Computed values

- amorphous 2:3:1 indium-gallium-zinc oxide, O atom (bonded to 1 In and 2 Ga; 3.93 Å from the defect) at an O vacancy holding two H (charge 0; as two H on metals; the missing O was bonded to 1 In and 2 Ga; nearest metals Ga at 2.0 Å, In at 2.1 Å, Ga at 2.5 Å, In at 3.0 Å and Ga at 3.4 Å): DFT (r2SCAN) (remark: such values missed their lab check; a learned potential made the glass) oxygen-17 quadrupolar coupling C_Q 5.24 MHz, quadrupolar asymmetry 0.44
- amorphous oxide of In and Ga in the atomic ratio 1:2, O atom (neighbours Ga at 1.86 Å (which has 5 O), Ga at 1.93 Å (5 O), In at 2.44 Å (6 O); 2.87 Å from the defect) at an O vacancy (charge +2; the missing O was bonded to 1 In and 2 Ga; nearest metals Ga at 2.1 Å, Ga at 2.4 Å, Ga at 2.8 Å, In at 3.2 Å and Ga at 3.4 Å): HSE06 on r2SCAN geometries (remark: such values missed their lab check; a learned potential made the glass; includes a lasting rearrangement of the glass) oxygen-17 quadrupolar coupling C_Q 5.71 MHz, quadrupolar asymmetry 0.39
- amorphous In-Ga-Zn oxide (In:Ga:Zn = 2:1:3), O atom (bonded to 2 In and 2 Zn; to 2 In and 1 Zn without the defect; 3.02 Å from the defect) at interstitial H (charge -1; as a hydroxyl; nearest metals Zn at 2.5 Å, Zn at 2.5 Å, In at 2.7 Å, Ga at 2.7 Å and Zn at 3.2 Å): LAK on r2SCAN geometries (remark: such values missed their lab check; a learned potential made the glass; it may ionize in a larger cell; metals trap two of the electrons, and in HSE06 such forms are almost never as stable as charge +1) oxygen-17 quadrupolar coupling C_Q 2.80 MHz
- amorphous In-Zn oxide (In:Zn = 1:2), O atom (bonded to 2 In and 2 Zn; 3.40 Å from the defect) at interstitial H (charge -1; as a hydroxyl; nearest metals Zn at 2.5 Å, In at 2.8 Å, Zn at 2.9 Å, Zn at 3.1 Å and In at 3.1 Å): HSE06 on r2SCAN geometries (remark: such values missed their lab check; a learned potential made the glass; it may ionize in a larger cell; metals trap two of the electrons, and in HSE06 such forms are almost never as stable as charge +1) oxygen-17 quadrupolar coupling C_Q -4.24 MHz
- amorphous 4:1:1 indium-gallium-zinc oxide, O atom (bonded to 3 In; 3.08 Å from the defect) at an O vacancy with one H 3.7 Å away (charge -1; as H on metal; the missing O was bonded to 4 In; the metals nearest to the vacant site are Ga at 1.7 Å, In at 1.7 Å, In at 1.8 Å, In at 3.2 Å and Zn at 3.6 Å): HSE06 on r2SCAN geometries (remark: such values missed their lab check; a learned potential made the glass; it may ionize in a larger cell; metals trap two of the electrons, and in HSE06 such forms are almost never as stable as charge +1) oxygen-17 quadrupolar coupling C_Q 4.42 MHz
- amorphous In-Ga-Zn oxide (In:Ga:Zn = 1:4:1), O atom (bonded to 2 Ga and 1 Zn; 3.54 Å from the defect) at interstitial H (charge -1; as H on metal; nearest metals Ga at 1.7 Å, Zn at 1.9 Å, Ga at 2.5 Å, Ga at 2.6 Å and Ga at 3.2 Å): DFT (r2SCAN) (remark: such values missed their lab check; a learned potential made the glass; usually not the lowest form at this charge) oxygen-17 quadrupolar coupling C_Q 4.87 MHz, quadrupolar asymmetry 0.70
- In2O3 (amorphous), O atom (bonded to 4 In; 3.40 Å from the defect) at an O vacancy (charge +2; the missing O was bonded to 4 In; nearest metals In at 2.5 Å, In at 2.5 Å, In at 2.5 Å, In at 2.7 Å and In at 3.5 Å): LAK on r2SCAN geometries (remark: such values missed their lab check; a learned potential made the glass) oxygen-17 quadrupolar coupling C_Q -0.83 MHz
- amorphous oxide of Ga and Zn in the atomic ratio 1:1, O atom (bonded to 1 Ga and 3 Zn at 1.90 to 2.03 Å), non-defective cell, melt-quench realization 7: r2SCAN with semicore states (remark: such values missed their lab check; a learned potential made the glass) oxygen-17 quadrupolar coupling C_Q -2.60 MHz